Relaxed structures from a DFT study of one Se atom on free-standing graphene with a divacancy whose 4 rim atoms are replaced by O

They can include metastable forms, forms that only their symmetry keeps from distorting, and reference structures, such as a clean host or a free molecule. Many lattices were held, and may come from another functional. Learned potentials proposed many of the starting structures, and made any amorphous part.

A sheet (66 C, 4 O and 1 Se atoms), relaxed in r2SCAN+rVV10:
71
Lattice="14.7365 0 0 -7.3683 12.7622 0 0 0 14" pbc="T T F"
O 7.946 10.923 5.806
O 5.483 12.345 5.808
C 11.679 0.303 5.925
O 1.856 0.402 5.874
C 4.274 0.367 5.902
C 6.749 0.354 5.936
C 11.747 1.727 5.904
O -0.582 1.809 5.874
C 1.838 1.784 5.887
C 4.295 1.793 5.904
C 6.762 1.773 5.93
C 9.238 1.762 5.945
C 0.624 2.485 5.887
C 3.064 2.495 5.897
C 5.524 2.485 5.917
C 7.995 2.474 5.934
C 10.486 2.453 5.925
C 12.95 2.488 5.89
C -1.822 3.886 5.902
C 0.627 3.902 5.897
C 3.071 3.91 5.905
C 5.53 3.903 5.922
C 7.991 3.894 5.931
C 10.462 3.876 5.926
C -0.597 4.617 5.904
C 1.849 4.616 5.905
C 4.304 4.613 5.917
C 6.76 4.603 5.933
C 9.222 4.596 5.935
C 11.676 4.596 5.92
C -3.07 6.023 5.935
C -0.612 6.028 5.917
C 1.841 6.035 5.917
C 4.298 6.029 5.934
C 9.214 6.015 5.947
C -1.848 6.744 5.929
C 0.613 6.742 5.921
C 3.07 6.738 5.934
C -1.857 8.163 5.933
C 0.604 8.158 5.932
C -3.095 8.883 5.944
C -0.626 8.869 5.931
C -5.579 10.267 5.924
C -3.121 10.309 5.924
C -0.633 10.286 5.935
C -4.38 11.038 5.903
C -1.876 10.999 5.925
C 0.599 10.988 5.948
C -1.86 12.411 5.92
C -4.323 12.46 5.889
C 9.219 0.352 5.975
C 6.755 6.021 5.95
C 5.528 6.735 5.962
C 7.981 6.725 5.957
C 10.438 6.737 5.957
C 7.963 8.143 5.997
C -4.307 8.161 5.973
C 3.066 8.156 5.962
C 5.527 8.15 6.026
C 1.834 8.862 5.95
C 4.292 8.863 6.026
C 9.192 8.875 5.989
C 1.831 10.275 5.957
C 3.069 10.969 5.998
C 0.613 12.41 5.959
C 3.087 12.4 5.991
C 6.753 8.837 6.074
C 4.274 10.268 6.075
C 6.8 10.288 6.28
C 5.508 11.035 6.281
Se 6.258 10.839 8.194

A sheet (66 C, 4 O and 1 Se atoms), relaxed in r2SCAN+rVV10:
71
Lattice="14.7365 0 0 -7.3683 12.7622 0 0 0 14" pbc="T T F"
O -0.567 1.817 5.709
O 1.869 0.408 5.82
C 4.278 0.37 5.845
C 1.843 1.79 5.825
C 4.298 1.792 5.842
C 0.616 2.476 5.824
C 3.069 2.497 5.838
C -4.326 12.467 5.845
C 9.222 0.343 5.882
C 6.748 0.351 5.857
C 6.765 1.769 5.859
C 9.247 1.757 5.893
C 10.496 2.436 5.945
C 5.532 2.484 5.852
C 8.004 2.472 5.876
C 0.628 3.893 5.879
C 3.073 3.909 5.852
C 5.535 3.903 5.861
C 7.998 3.887 5.888
C -0.605 4.616 5.926
C 1.846 4.608 5.87
C 4.307 4.61 5.86
C 6.766 4.601 5.878
C 9.237 4.588 5.916
C -3.067 6.024 5.932
C -0.616 6.03 5.89
C 1.839 6.03 5.872
C 4.301 6.024 5.873
C 6.756 6.018 5.89
C 9.221 6.017 5.914
C -1.848 6.746 5.912
C 0.611 6.741 5.866
C 3.067 6.733 5.872
C 5.53 6.725 5.885
C 7.983 6.731 5.904
C 10.437 6.739 5.914
C 3.061 8.15 5.875
C 5.519 8.145 5.896
C 7.965 8.142 5.907
C -4.312 8.166 5.902
C -1.859 8.167 5.891
C 0.604 8.155 5.866
C -3.098 8.889 5.891
C -0.631 8.87 5.871
C 1.834 8.857 5.87
C 4.296 8.853 5.89
C 6.737 8.859 5.908
C 9.186 8.872 5.904
C -5.591 10.278 5.899
C -3.126 10.31 5.874
C -0.638 10.285 5.864
C 1.836 10.276 5.873
C 4.303 10.266 5.907
C 6.738 10.274 5.925
O 7.947 10.947 5.922
C -4.388 11.04 5.872
C -1.879 10.999 5.863
C 0.599 10.989 5.864
C 3.064 10.972 5.889
C 5.522 10.983 5.941
C -1.859 12.412 5.855
C 0.613 12.402 5.865
C 3.08 12.387 5.895
C 11.684 0.308 5.95
C 11.737 1.701 6.014
C 10.469 3.873 5.954
C 11.685 4.602 5.984
O 5.507 12.352 5.993
C -1.813 3.909 6.076
C 12.997 2.449 6.329
Se 13.145 2.579 8.291

A sheet (66 C, 4 O and 1 Se atoms, net moment 2 μB), relaxed in r2SCAN+rVV10:
71
Lattice="14.7365 0 0 -7.3683 12.7622 0 0 0 14" pbc="T T F"
C 11.69 0.299 5.611
O 1.859 0.406 5.57
C 4.274 0.368 5.62
C 6.749 0.355 5.636
C 9.225 0.35 5.636
C 11.752 1.723 5.615
O -0.58 1.814 5.574
C 1.839 1.785 5.603
C 4.296 1.793 5.625
C 6.763 1.772 5.637
C 9.243 1.762 5.635
C 0.624 2.486 5.605
C 3.063 2.495 5.623
C 5.525 2.484 5.635
C 7.999 2.475 5.639
C 10.49 2.451 5.629
C 12.954 2.488 5.608
C -1.82 3.887 5.625
C 0.627 3.902 5.625
C 3.07 3.909 5.637
C 5.53 3.903 5.641
C 7.994 3.892 5.64
C 10.463 3.876 5.634
C -0.598 4.618 5.629
C 1.848 4.614 5.638
C 4.303 4.611 5.643
C 6.76 4.604 5.642
C 9.224 4.597 5.638
C 11.677 4.598 5.634
C -3.07 6.024 5.637
C -0.613 6.029 5.638
C 1.839 6.033 5.645
C 4.298 6.026 5.647
C 6.752 6.02 5.642
C 9.215 6.018 5.638
C -1.849 6.745 5.637
C 0.613 6.742 5.643
C 3.068 6.736 5.648
C 5.526 6.729 5.645
C 7.979 6.734 5.637
C 10.435 6.739 5.636
C 5.517 8.147 5.641
C 7.963 8.144 5.628
C -4.311 8.165 5.631
C -1.858 8.166 5.636
C 0.605 8.158 5.643
C 3.062 8.152 5.647
C -3.098 8.887 5.63
C -0.628 8.87 5.639
C 1.835 8.859 5.645
C 4.295 8.853 5.642
C 6.738 8.86 5.628
C 9.186 8.875 5.622
C -5.588 10.275 5.605
C -3.124 10.311 5.623
C -0.633 10.288 5.637
C 1.84 10.278 5.641
C 4.302 10.267 5.631
C 6.741 10.276 5.609
O 7.945 10.948 5.577
C -4.386 11.04 5.608
C -1.877 11.001 5.63
C 0.602 10.99 5.639
C 3.069 10.97 5.634
C 5.526 10.977 5.611
C -1.859 12.413 5.63
C 0.617 12.408 5.638
C 3.091 12.394 5.629
O 5.507 12.356 5.58
C -4.324 12.464 5.602
Se -0.001 0.012 8.43

A sheet (66 C, 4 O and 1 Se atoms), relaxed in r2SCAN+rVV10:
71
Lattice="14.7365 0 0 -7.3683 12.7622 0 0 0 14" pbc="T T F"
C 7.988 3.88 5.72
C 10.449 3.897 5.731
C 6.754 4.585 5.698
C 9.214 4.596 5.676
C -3.06 6.026 5.744
C 6.753 6.001 5.676
C 9.219 6.009 5.665
C 5.523 6.71 5.74
C 7.986 6.708 5.676
C 10.446 6.731 5.718
C 5.518 2.465 5.85
C -1.828 3.899 5.83
C 3.062 3.887 5.829
C 5.523 3.882 5.762
C -0.597 4.618 5.825
C 1.842 4.598 5.837
C 4.296 4.59 5.772
C 11.672 4.606 5.752
C -0.603 6.029 5.829
C 1.841 6.021 5.84
C 4.293 6.006 5.768
C -1.837 6.744 5.819
C 3.07 6.724 5.837
C -4.288 8.146 5.812
C 7.986 8.112 5.768
C 4.287 1.773 5.914
C 6.76 1.759 5.904
C 0.601 2.467 5.948
C 3.05 2.473 5.893
C 7.992 2.462 5.851
C 10.452 2.494 5.895
C 0.618 3.887 5.87
C 0.624 6.742 5.875
C 5.524 8.118 5.863
C -1.839 8.161 5.901
C 6.765 8.8 5.874
C 9.209 8.841 5.87
C -3.078 8.873 5.91
C 4.278 0.349 5.999
C 6.766 0.344 6.01
O 1.849 0.377 6.033
O -0.622 1.809 6.03
C 1.819 1.763 5.96
C 9.231 1.765 5.973
C 12.918 2.518 6.001
C 3.071 8.136 5.96
C 0.625 8.159 5.971
C 4.303 8.832 6.039
C -0.607 8.866 5.991
C -3.103 10.295 6.001
C -1.855 10.988 6.036
C -4.32 12.438 6.045
C -1.846 12.4 6.024
C 11.682 1.823 6.138
C 1.858 8.861 6.064
C -5.559 10.221 6.069
C -0.604 10.281 6.062
C -4.369 11.015 6.055
C 0.643 12.406 6.11
C 9.255 0.353 6.16
C 1.881 10.28 6.228
C 0.634 10.985 6.155
C 6.79 10.149 6.267
O 7.973 10.834 6.312
C 4.331 10.197 6.398
C 3.124 10.966 6.445
C 3.122 12.427 6.49
C 11.598 0.537 6.741
C 5.621 10.758 6.724
O 12.549 0.507 7.693
Se 5.769 11.669 8.335

A sheet (66 C, 4 O and 1 Se atoms), relaxed in r2SCAN+rVV10:
71
Lattice="14.7365 0 0 -7.3683 12.7622 0 0 0 14" pbc="T T F"
C 6.78 5.986 5.726
C 9.248 5.991 5.724
C 8.015 6.687 5.725
C 10.471 6.718 5.749
C -1.807 3.895 5.833
C 0.648 3.886 5.837
C 3.089 3.885 5.817
C 5.55 3.876 5.794
C 8.019 3.869 5.802
C 10.481 3.874 5.836
C -0.582 4.608 5.801
C 1.87 4.598 5.813
C 4.326 4.585 5.784
C 6.784 4.574 5.757
C 9.246 4.576 5.762
C 11.703 4.596 5.8
C -3.034 6.015 5.764
C -0.583 6.022 5.795
C 1.869 6.022 5.81
C 4.323 6.001 5.775
C -1.816 6.734 5.792
C 0.647 6.736 5.824
C 3.1 6.727 5.816
C 5.551 6.698 5.76
C -4.268 8.133 5.804
C 5.55 8.109 5.846
C 8.014 8.09 5.792
C -1.821 8.156 5.844
C 4.298 0.345 5.935
C 6.782 1.747 5.92
O -0.576 1.817 5.942
C 1.85 1.764 5.908
C 4.313 1.766 5.884
C 0.628 2.472 5.898
C 3.077 2.472 5.863
C 5.546 2.457 5.858
C 8.03 2.45 5.922
C 3.104 8.144 5.904
C 0.647 8.153 5.892
C 6.79 8.781 5.874
C 9.231 8.822 5.854
C -3.057 8.866 5.86
C -0.59 8.86 5.906
C -3.086 10.288 5.924
C 6.772 0.336 5.975
O 1.878 0.376 5.957
C 12.932 2.488 6.009
C 4.341 8.848 5.966
C 1.877 8.86 5.969
C -5.545 10.218 5.991
C -0.595 10.271 5.97
C -4.352 11.009 5.966
C -1.844 10.978 5.954
C -4.308 12.434 5.961
C -1.836 12.392 5.958
C 9.258 1.758 6.079
C 10.504 2.482 6.05
C 6.805 10.145 6.147
C 1.886 10.277 6.108
C 0.644 10.975 6.061
C 0.643 12.393 6.065
C 9.24 0.33 6.193
C 4.372 10.241 6.248
O 8.001 10.834 6.182
C 11.747 1.804 6.278
C 3.125 10.984 6.308
C 3.084 12.387 6.45
C 5.645 10.837 6.487
C 11.496 0.532 7.11
Se 5.905 12.376 7.47
O 10.986 0.845 8.276

A sheet (66 C, 4 O and 1 Se atoms), relaxed in r2SCAN+rVV10:
71
Lattice="14.7365 0 0 -7.3683 12.7622 0 0 0 14" pbc="T T F"
Se 5.65 12.45 5.401
C 5.582 10.895 6.411
C 6.765 10.191 6.708
O 7.973 10.867 6.681
C 4.351 10.268 6.837
C -5.581 10.247 6.903
C 5.531 8.125 7.045
C 7.985 8.116 7.045
C 6.761 8.817 6.975
C 9.202 8.844 7.005
C 4.322 8.864 7.021
C -3.116 10.305 7.046
C 1.865 10.287 7.028
C -4.384 11.03 7.009
C 3.106 10.99 7.006
C 6.75 0.348 7.13
C 4.275 0.36 7.136
C 5.533 6.716 7.138
C 7.991 6.711 7.135
C -4.297 8.152 7.082
C -1.846 8.17 7.104
C 0.624 8.162 7.098
C 3.083 8.157 7.102
C -3.084 8.882 7.068
C -0.615 8.872 7.085
C 1.854 8.865 7.057
C -0.623 10.284 7.074
C -1.87 10.993 7.073
C 0.62 10.99 7.073
C -1.86 12.407 7.102
C 0.62 12.402 7.111
C -4.335 12.45 7.104
C 9.233 0.333 7.198
O 1.856 0.388 7.195
C 4.291 1.779 7.189
C 6.761 1.76 7.187
C 3.054 2.485 7.222
C 5.525 2.472 7.2
C 8.009 2.463 7.232
C 3.069 3.899 7.231
C 5.531 3.891 7.213
C 7.999 3.887 7.226
C 1.85 4.61 7.239
C 4.307 4.601 7.213
C 6.763 4.592 7.206
C 9.226 4.595 7.222
C -3.058 6.03 7.196
C -0.604 6.035 7.208
C 1.848 6.035 7.192
C 4.305 6.016 7.181
C 6.76 6.004 7.165
C 9.224 6.013 7.172
C -1.839 6.747 7.168
C 0.626 6.747 7.166
C 3.08 6.74 7.164
C 10.446 6.735 7.151
C 3.084 12.384 7.213
C 1.827 1.773 7.251
C 9.243 1.762 7.272
C 0.606 2.48 7.34
C 10.488 2.477 7.319
C -1.819 3.911 7.322
C 0.629 3.897 7.294
C 10.462 3.891 7.266
C -0.597 4.627 7.283
C 11.683 4.609 7.265
C 11.735 1.786 7.444
C 12.935 2.505 7.433
O -0.596 1.825 7.481
C 11.658 0.34 7.738
O 5.002 12.584 8.599

A sheet (66 C, 4 O and 1 Se atoms, net moment 2 μB), relaxed in r2SCAN+rVV10:
71
Lattice="14.7365 0 0 -7.3683 12.7622 0 0 0 14" pbc="T T F"
C 11.692 0.3 5.613
O 1.86 0.408 5.566
C 4.276 0.37 5.616
C 6.75 0.356 5.631
C 9.225 0.352 5.633
C 11.753 1.724 5.612
O -0.578 1.816 5.567
C 1.84 1.787 5.596
C 4.297 1.794 5.617
C 6.764 1.774 5.63
C 9.244 1.763 5.63
C 0.625 2.488 5.596
C 3.064 2.497 5.614
C 5.526 2.486 5.626
C 8 2.476 5.631
C 10.491 2.453 5.624
C 12.955 2.489 5.601
C -1.819 3.889 5.616
C 0.628 3.904 5.615
C 3.071 3.911 5.626
C 5.532 3.905 5.632
C 7.995 3.894 5.632
C 10.465 3.877 5.627
C -0.597 4.62 5.619
C 1.849 4.617 5.627
C 4.305 4.612 5.634
C 6.761 4.606 5.635
C 9.225 4.598 5.632
C 11.678 4.599 5.626
C -3.068 6.025 5.63
C -0.613 6.03 5.629
C 1.84 6.035 5.637
C 4.299 6.028 5.641
C 6.753 6.022 5.639
C 9.216 6.019 5.634
C -1.848 6.746 5.631
C 0.614 6.744 5.636
C 3.069 6.738 5.643
C 5.528 6.73 5.642
C 7.98 6.735 5.636
C 10.436 6.74 5.632
C 5.518 8.149 5.643
C 7.964 8.145 5.633
C -4.31 8.166 5.631
C -1.857 8.167 5.634
C 0.606 8.16 5.641
C 3.063 8.153 5.647
C -3.096 8.888 5.63
C -0.627 8.872 5.637
C 1.836 8.861 5.645
C 4.296 8.855 5.645
C 6.739 8.862 5.635
C 9.187 8.877 5.628
C -5.588 10.276 5.613
C -3.123 10.313 5.625
C -0.632 10.289 5.637
C 1.841 10.28 5.642
C 4.303 10.269 5.637
C 6.742 10.277 5.621
C -4.385 11.041 5.612
C -1.876 11.002 5.629
C 0.603 10.992 5.639
C 3.071 10.971 5.637
C 5.527 10.979 5.62
O 7.946 10.95 5.591
C -1.858 12.414 5.627
C 0.617 12.409 5.636
C 3.092 12.396 5.63
O 5.508 12.357 5.589
C -4.323 12.466 5.601
Se 0.035 0.106 8.434

A sheet (66 C, 4 O and 1 Se atoms), relaxed in r2SCAN+rVV10:
71
Lattice="14.7365 0 0 -7.3683 12.7622 0 0 0 14" pbc="T T F"
C 6.747 0.352 5.74
C 6.756 1.774 5.683
C 5.534 2.495 5.689
C 7.976 2.486 5.701
C 5.52 3.917 5.718
C 7.975 3.907 5.729
C 6.746 4.623 5.728
C 4.303 0.368 5.829
C 9.196 0.352 5.831
C 4.323 1.792 5.754
C 9.2 1.766 5.782
C 4.292 4.623 5.826
C 9.203 4.615 5.824
C 6.738 6.041 5.804
C -1.847 12.404 5.801
C 0.604 12.4 5.804
C 3.115 2.505 5.882
C 10.42 2.465 5.924
C 3.071 3.915 5.947
C 10.427 3.893 5.931
C 4.286 6.036 5.884
C 9.198 6.039 5.867
C 5.513 6.746 5.861
C 7.964 6.757 5.854
C 5.505 8.166 5.928
C 7.949 8.169 5.927
C -0.639 10.274 5.934
C 1.825 10.27 5.94
C -1.874 10.992 5.901
C 0.59 10.982 5.89
C 3.058 12.399 5.943
C -3.088 6.033 6.037
C 3.048 6.725 5.978
C 10.421 6.751 5.951
C 3.046 8.147 5.978
C -4.322 8.176 5.979
C 1.819 8.847 5.996
C -3.098 8.881 5.999
C -0.636 8.856 6.03
C 4.279 8.864 5.964
C 6.724 8.887 5.954
C 9.177 8.892 5.978
C -5.59 10.293 6.026
C -3.118 10.304 5.964
C 4.287 10.283 6.001
C 6.726 10.307 6.027
C -4.374 11.039 6.005
C 3.047 10.973 5.954
C -4.281 12.463 6.006
C 11.627 0.326 6.102
C 11.651 4.612 6.07
C 1.822 6.005 6.102
C -1.857 6.727 6.131
C 0.592 8.136 6.063
C -1.861 8.152 6.052
C 5.509 11.013 6.062
O 7.945 10.975 6.054
O 1.961 0.42 6.231
C 11.625 1.744 6.21
C 1.97 1.795 6.208
C 1.832 4.577 6.174
C 0.596 6.717 6.166
O 5.474 12.399 6.162
C -0.628 5.992 6.264
C -1.896 3.902 6.398
C 0.639 3.841 6.52
C -0.627 4.573 6.467
C 12.724 2.517 6.68
C 0.865 2.426 6.783
O 0.33 1.565 7.679
Se 13.41 1.967 8.317

A sheet (66 C, 4 O and 1 Se atoms), relaxed in r2SCAN+rVV10:
71
Lattice="14.7365 0 0 -7.3683 12.7622 0 0 0 14" pbc="T T F"
C 6.711 0.343 5.915
C 9.163 0.343 5.894
C 6.727 1.768 5.868
C 9.174 1.757 5.885
C 5.511 2.488 5.91
C 7.948 2.476 5.852
C 5.497 3.903 5.912
C 7.951 3.896 5.871
C 6.725 4.611 5.877
C 9.181 4.602 5.943
C 6.717 6.027 5.91
C 5.489 6.734 5.941
C 7.941 6.741 5.942
C 5.48 8.153 5.948
C 1.794 10.26 5.949
C 4.255 10.265 5.925
C 3.018 10.957 5.902
C 5.479 10.985 5.935
C 0.567 12.393 5.907
C 3.024 12.384 5.908
O 5.433 12.369 5.895
C 11.601 0.301 5.992
C 10.4 2.452 5.993
C 10.41 3.877 6.027
C 4.271 4.613 6.022
C 4.263 6.029 6.005
C 9.175 6.021 5.975
C 3.022 8.142 6.007
C 7.925 8.154 5.978
C 1.791 8.842 6.022
C 4.253 8.85 5.955
C 6.701 8.87 5.961
C 9.152 8.879 6.046
C -0.669 10.269 6.032
C 6.7 10.291 5.979
C 0.558 10.972 5.959
O 7.914 10.963 6.034
C -1.884 12.398 6.012
C 4.264 0.357 6.115
C 4.294 1.791 6.057
C -3.11 6.01 6.136
C 3.031 6.728 6.07
C 10.4 6.732 6.056
C -1.891 8.143 6.134
C 0.565 8.137 6.114
C -4.346 8.159 6.077
C -0.664 8.849 6.1
C -3.129 8.871 6.105
C -5.617 10.278 6.093
C -3.152 10.296 6.107
C -1.906 10.986 6.056
C 11.624 1.721 6.153
C 3.124 2.506 6.241
C 3.063 3.905 6.224
C 11.635 4.585 6.156
C 1.808 6.02 6.224
C -1.882 6.721 6.2
C 0.572 6.719 6.235
C -4.407 11.03 6.161
C -0.65 6 6.317
C -4.318 12.453 6.26
C -1.892 3.858 6.419
C 1.821 4.613 6.4
O 1.899 0.411 6.476
C 12.766 2.462 6.536
C -0.633 4.58 6.53
C 0.618 3.931 6.691
C 1.994 1.773 6.767
C 0.778 2.52 7.124
Se -0.749 1.514 7.597
O 1.773 2.174 8.148
